Computed values

Calculations on Hf(MeCp)2Me(OMe) adsorbed on amorphous SiO2 with 4.1 F per nm² (coverage 0.69 × 10¹⁴ cm⁻², molecular state) with r²SCAN+rVV10 (remark: partly dissociated, with a bond stretched by over 18%; one small patch, and a learned potential made the glass; the surface is metastable, as it has a lower form) yield a substrate deformation energy E_def,sub of 3.07 eV, a distortion energy of the adsorbate, E_dist,ads of 1.63 eV, an interaction term of the adsorption energy, with adsorbate and surface in their deformed geometries of -5.56 eV and an adsorption energy contribution from nonlocal vdW correlation of -0.69 eV.
With r²SCAN+rVV10, we obtain for AlMe2Cl adsorbed on Si(111), with one CH3 on each top Si atom (coverage 0.87 × 10¹⁴ cm⁻², molecular state) a substrate deformation energy E_def,sub of 0.01 eV, a distortion energy of the adsorbate, E_dist,ads of 0.05 eV, an interaction term of the adsorption energy, with adsorbate and surface in their deformed geometries of -0.54 eV and an adsorption energy contribution from nonlocal vdW correlation of -0.26 eV.
With r²SCAN+rVV10, we obtain for NH3 adsorbed on a freestanding graphene sheet (coverage 0.77 × 10¹⁴ cm⁻², molecular state) a substrate deformation energy E_def,sub of 0.00 eV, a distortion energy of the adsorbate, E_dist,ads of 0.00 eV, an interaction term of the adsorption energy, with adsorbate and surface in their deformed geometries of -0.14 eV, an adsorption energy contribution from nonlocal vdW correlation of -0.08 eV, a zero-point energy change upon adsorption (ΔZPE) of 0.02 eV and a highest harmonic wavenumber of the adsorbate of 3590 cm^-1.
With r²SCAN+rVV10, we obtain for AlCl3 adsorbed at aminated monoclinic HfO2(001) (bridging NH2: 3.8 nm⁻², bridging OH: 3.8 nm⁻²) (coverage 0.95 × 10¹⁴ cm⁻², molecular state) (remark: the surface is metastable, as it has a lower form) a substrate deformation energy E_def,sub of 0.62 eV, a distortion energy of the adsorbate, E_dist,ads of 0.83 eV, an interaction term of the adsorption energy, with adsorbate and surface in their deformed geometries of -4.04 eV, an adsorption energy contribution from nonlocal vdW correlation of -0.44 eV, a zero-point energy change upon adsorption (ΔZPE) of 0.04 eV and a highest harmonic wavenumber of the adsorbate of 718 cm^-1.
With r²SCAN+rVV10, we obtain for Ta(NtBu)(NEt2)3 adsorbed on Ru(0001), with a quarter layer of O in hcp hollows (2×2) (coverage 0.57 × 10¹⁴ cm⁻², molecular state) a substrate deformation energy E_def,sub of 0.18 eV, a distortion energy of the adsorbate, E_dist,ads of 1.44 eV, an interaction term of the adsorption energy, with adsorbate and surface in their deformed geometries of -4.10 eV and an adsorption energy contribution from nonlocal vdW correlation of -1.63 eV.
Calculations on atomic O adsorbed on fluorinated anatase TiO2(101), with 5.2 terminal F and 5.2 bridging F per nm² (coverage of 0.86 nm⁻²) with r²SCAN+rVV10 yield a substrate deformation energy E_def,sub of 1.46 eV, an interaction term of the adsorption energy, with adsorbate and surface in their deformed geometries of -3.14 eV, an adsorption energy contribution from nonlocal vdW correlation of -0.13 eV, a zero-point energy change upon adsorption (ΔZPE) of 0.09 eV and a highest harmonic wavenumber of the adsorbate of 952 cm^-1.
With r²SCAN+rVV10, we obtain for SF4 on bare alpha-Al2O3(0001) (coverage 0.73 × 10¹⁴ cm⁻², molecular state) (remark: partly dissociated, with a bond stretched by over 18%; at best metastable, as a reacted form is lower in r2SCAN+rVV10) a substrate deformation energy E_def,sub of 0.89 eV, a distortion energy of the adsorbate, E_dist,ads of 1.38 eV, an interaction term of the adsorption energy, with adsorbate and surface in their deformed geometries of -4.25 eV, an adsorption energy contribution from nonlocal vdW correlation of -0.31 eV, a zero-point energy change upon adsorption (ΔZPE) of 0.03 eV and a highest harmonic wavenumber of the adsorbate of 862 cm^-1.
With r²SCAN+rVV10, we obtain for Mo(NMe2)4 adsorbed on β-Si3N4(0001) with 6.0 F and 6.0 NH per nm² (coverage 0.67 × 10¹⁴ cm⁻², molecular state) a substrate deformation energy E_def,sub of 0.00 eV, a distortion energy of the adsorbate, E_dist,ads of 0.01 eV, an interaction term of the adsorption energy, with adsorbate and surface in their deformed geometries of -0.63 eV and an adsorption energy contribution from nonlocal vdW correlation of -0.50 eV.